At the LDA on r2SCAN+rVV10 geometries level, a short-circuited Mo(110)/Hf0.5Zr0.5O2(001)/Mo(110) capacitor with a polar Pca2_1 film (8 cation planes thick, ordered alloy, at +2% biaxial strain, bcc Mo strained to fit the film, abrupt single-domain model, polarization counted from cubic fluorite) (remark: not checked against measurements) shows an out-of-plane electric field in the film (negative if it opposes the polarization) of 0.9 MV/cm.
At the LDA on r2SCAN+rVV10 geometries level, an orthorhombic (Pca2_1) Hf0.5Zr0.5O2(001) ferroelectric capacitor with N-terminated TiN(111) electrodes at zero bias (8 cation planes thick, ordered alloy, rock-salt TiN strained to fit the film, abrupt single-domain model, polarization counted from cubic fluorite) (remark: not checked against measurements; an electrode reconstructed) shows an out-of-plane electric field in the film (negative if it opposes the polarization) of 8.3 MV/cm.